When the (110) Mo1 Ti1 V2 surface (#216) (4.3 Å slab) is calculated with HSE, the calculated band gap is 0.00 eV.

When a thin film exposing the (101) face of Mo4 Si3 V1 (about 11 Å thick, orientation given in the ordered crystal's axes, with tungsten in place of the outermost molybdenum) is calculated with HSE, the calculated band gap is 0.00 eV.

When the (100) In1 Mg1 Zr2 surface (#139) (10.9 Å slab) is calculated with r²SCAN, the calculated band gap is 0.00 eV.

When Ag2 O6 P1 V1 (#12) is calculated with HSE, the calculated band gap is 2.75 eV.

We ran mTASK on Ba3 O4 Pb1 (#99) and found that its calculated band gap is 3.25 eV.

When the (001) Pt1 Ru6 Ta5 surface (#71) (12.7 Å slab) is calculated with optPBE-vdW, the calculated band gap is 0.00 eV.

We ran HSE on As2 Ba4 N1 P1 Zn2 (#6) and found that its calculated band gap is 1.14 eV.

When IrRh3 (I4/mmm) is calculated with GGA-PBEsol, the calculated band gap is 0.00 eV.

When Zr2CoGa3 (P63/mmc) is calculated with EV93, the calculated band gap is 0.00 eV.

When Pt1 Se6 Sn2 (#12) is calculated with HSE06+D3, the calculated band gap is 1.26 eV.

When the (100) Fe1 Ir2 Pt1 surface (#119) (3.8 Å slab) is calculated with HSE, the calculated band gap is 0.00 eV.

We ran r²SCAN on the (10$\bar{1}$0) Ti5 Zr1 surface (#189) (13.3 Å slab) and found that its calculated band gap is 0.00 eV.